DFT results

* amorphous-Al<sub>2</sub>O<sub>3</sub>/bixbyite-In<sub>2</sub>O<sub>3</sub>(001) stack, added W atom (bonded to 6 O at 1.77 to 2.52 Å; 1.0 Å into the bixbyite In2O3 from the interface) at W on In's site with added H (charge +3; spin moment 1 μB; at the interface) in a stack: hybrid DFT (HSE06) (remark: one small model of the interface; includes a wider rearrangement of the stack) IAO partial charge on W in the ground state 1.87 e